First-principles data

1. Be3La2P4 in P-6m2: PBE lowest zone-center optical phonon frequency (negative if imaginary) 35.32 1/cm
2. NbTiBa2O6 in No. 123, at 5 GPa: PBEsol (remark: without LO-TO splitting) top zone-centre optical mode 634 1/cm
3. AuLi2Cl3 in No. 164: PBE reciprocal of the direction-averaged inverse hole effective mass 1.218 mₑ
4. TiSc2SrO6 in No. 123: MACE-MPA-0 (machine-learned potential) lowest zone-center optical phonon frequency (negative if imaginary) -327.9 1/cm
5. La2ScFeO6 in P4/mmm: SCAN (remark: doubtful) total magnetic moment per atom 0.47 μB per atom
6. Hf2ZrTiO8 in C2/m: r2SCAN0 calculated lowest direct band-gap energy E_dir 5.079 eV
7. TiGe3O8 in No. 71: PBE lowest zone-center optical phonon frequency (negative if imaginary) 91.94 1/cm, average high-frequency dielectric constant 5.328
8. RuCo in No. 123: PBE DOS within ~0.2 eV of EF 1.437 states/eV per atom, average vF 3.943 10⁵ m/s, spin polarisation of the electronic states near the Fermi level 6.80 %, maximum atom-resolved spin moment 0.628 μ_B